When a sulfur dopant on a nitrogen site in 2H-aluminum nitride (charge 0, spin 1/2, about Cs symmetry, nucleus: Al with 4 N at 1.90 to 1.93 Å, 2.66 Å from the atom with the most spin, mean of 2 alike) is calculated with r2SCAN on HSE06 geometries (remark: the isotropic part lacks core polarization), the isotropic ²⁷Al hyperfine coupling a is 13.3 MHz and the axial ²⁷Al hyperfine coupling b (A∥ = a + 2b) is 9.22 MHz.